## In2GaAlO6 (No. 146)
PBE+D3(BJ) results
remark: doubtful: it includes the strain energy of another functional's geometry
energy of mixing from Ga3AlO6 and In3AlO6 in the R3 structure: 6.331 meV/atom